Simulation summary

formula & symmetry & system & method & remark & result \\
\hline
CdIn4As4Se & R3m & - & HSE06 & - & E_form -0.42 eV per atom \\
zirconium nickel nitride Zr₄Ni₂N & Fd3̄m & (111) face & the study of adsorption in HSE06+D4 (starting from r²SCAN's structures) & on one of two sides that nearly tie & adsorption energy of hydrogen from HSE06 with the D4 dispersion correction -1.02 eV \\
iron cobalt silicide FeCoSi₂ & P2₁ & (011) face & r²SCAN & - & surface energy γ 2.23 J m⁻² \\
Ba3InSe4Cl & I4/mcm & - & r²SCAN+rVV10 & - & E_form -2.06 eV per atom \\
calcium cadmium zinc oxide Ca₇CdZn₈O₁₆ & Cm & (100) face & r²SCAN & - & surface energy γ 1.08 J m⁻² \\
Ba3SrO4 & Pm-3m & temperature: 300 & PET-MAD, anharmonic (SCPH), static frequency at 300 K, on a structure that the potential relaxed and DFT didn't & - & static frequency of the lowest-lying zone-centre optic mode at 300 K by SCPH with a machine-learning interatomic potential 61 cm^-1 \\
yttrium aluminum rhodium oxide Y₂₄Al₇RhO₄₈ & P1 & - & r²SCAN & - & shear modulus 65 GPa; modulus of elasticity 171 GPa \\
HgCd3S4 & I-42m & - & DD-r²SCANH with spin-orbit coupling & - & DD-r²SCANH Eg(min. direct) − Eg(fundamental) 0.00 eV \\
lithium barium arsenide LiBaAs & P6̄m2 & H at an interstitial site & r²SCAN, against HSE06's band edges & - & position of the defect's donor level below E_CBM 0.98 eV; ionisation energy of the defect's deepest level with respect to the closer band edge 0.25 eV; acceptor level above the VBM 0.25 eV; E_f(H_i⁺, EF = E_VBM) 0.42 eV \\
Ag2IrO4 & P2/m & - & r²SCAN & - & crystallographic density Dx 6.65 g/cm3; ΔE vs. competing phases 46 meV/atom; cohesive energy 3.92 eV per atom; DOS(EF) 0.16 per eV per atom \\
AgGaTeSe & I212121 & - & r²SCAN & - & ε∞ (r2SCAN) 8.84 \\
copper mercury tin telluride Cu₂HgSnTe₄ & I4̄ & - & r²SCAN+rVV10 & - & surface energy weighted by Wulff facet area fractions 0.46 J m⁻²; largest {hkl} Wulff area fraction 31 %; Wulff shape flatness 1; Wulff shape elongation 1.02; Wulff shape sphericity Ψ 0.97; 5 nm particle formation energy -0.055 eV per atom \\
zirconium tantalum carbide ZrTaC₂ & R3̄m & (101̄4) face & r²SCAN & - & ΔE_CO* (r2SCAN) -0.769 eV \\
Sr-Cd-Bi compound Sr₂CdBi₂ & Cmc2₁ & - & HSE06 with spin-orbit coupling & - & calculated E_gap 0.00 eV \\
VSiO3 & C2/c & - & r²SCAN+U & - & E_form -2.74 eV per atom \\
magnesium nickel silicide MgNi₃Si₂ & P6₃/mmc & (101̄4) face, non-spin-polarized & r²SCAN & - & surface energy γ 1.49 J m⁻² \\
SnGe₄O₉ & C2 & - & G0W0 with the Bethe-Salpeter equation (from r²SCAN) & estimated for the indirect exciton, with the direct one at 5.02 eV & calculated G0W0+BSE optical gap 4.91 eV \\
Y₅Ge₂O₁₂ & C2/m & (112̄) face & r²SCAN & - & work function φ 6.27 eV \\
scheelite-type AgReO₄ & - & - & the study of doping limits (r²SCAN, against HSE06's band edges) & - & n-type doping limit below the conduction band minimum 0.88 eV \\
MgBeSn2P4 & I-4 & (121) surface & r²SCAN+rVV10 & - & surface energy γ 1.00 J m⁻² \\
La-Pt-Sn compound La₃PtSn & Pnma & neutral Sn vacancy defect, Sn-rich & r²SCAN+rVV10 & - & E_form 2.77 eV \\
Ni-Rh-Be compound NiRhBe₂ & Fm3̄m & - & r²SCAN & - & E_form -0.60 eV per atom \\
Hf₄CN₂ & C2/m & neutral N vacancy defect, N-rich & r²SCAN & - & E_form 3.83 eV \\
Mn-Fe compound Mn₂Fe₃ & C2/c & (113̄) face & r²SCAN & - & surface energy γ 1.85 J m⁻² \\